DFT results

With r2SCAN-D4//ωB97X-D3(BJ), we obtain for the gas-phase dissociative electron attachment e⁻ + Mo(NtBu)(NMe2)2 → Mo(NtBu)(NMe2)⁻ + NMe2 (remark: not checked against measurements; a ground state's spin is unsure) a minimum energy thermochemically required for the reaction at 0 K of 2.35 eV. With r2SCAN-D4//ωB97X-D3(BJ), we obtain for the gas-phase dissociative ionization e⁻ + Mo(NtBu)2(NH2)2 → Mo(NtBu)2(NH2) + NH2⁺ + 2 e⁻ (remark: not checked against measurements) a minimum energy thermochemically required for the reaction at 0 K of 14.62 eV. Calculations on the gas-phase dissociative ionization e⁻ + Te(tBu)F → TeF + tBu⁺ + 2 e⁻ with CCSD(T)//ωB97X-D3(BJ) (remark: not checked against measurements) yield a minimum energy thermochemically required for the reaction at 0 K of 8.97 eV. Calculations on the gas-phase dissociative ionization e⁻ + GeMe3(OCH2CF3) → GeMe2(OCH2CF3) + CH3⁺ + 2 e⁻ with ωB97M-V//ωB97X-D3(BJ) (remark: not checked against measurements) yield a minimum energy thermochemically required for the reaction at 0 K of 13.17 eV. With CCSD(T)//ωB97X-D3(BJ), we obtain for the gas-phase dissociative ionization e⁻ + GaMe2(AsH3) → GaMe2⁺ + AsH3 + 2 e⁻ (remark: not checked against measurements) a minimum energy thermochemically required for the reaction at 0 K of 6.16 eV. With PBE0-D3(BJ)//ωB97X-D3(BJ), we obtain for the gas-phase ion-pair formation e⁻ + HfCp2F → HfCpF⁺ + Cp⁻ + e⁻ (remark: not checked against measurements) a minimum energy thermochemically required for the reaction at 0 K of 9.14 eV. Calculations on the gas-phase dissociative electron attachment e⁻ + nPrNH2 → CH3CH2CH2NH⁻ + H (parent molecule: propylamine) with CCSD(T)//ωB97X-D3(BJ) (remark: not checked against measurements) yield a minimum energy thermochemically required for the reaction at 0 K of 3.56 eV. Calculations on the gas-phase dissociative electron attachment e⁻ + Al(iBu)2 → Al(iBu) + iBu⁻ with CCSD(T)//ωB97X-D3(BJ) (remark: not checked against measurements) yield a minimum energy thermochemically required for the reaction at 0 K of 1.66 eV.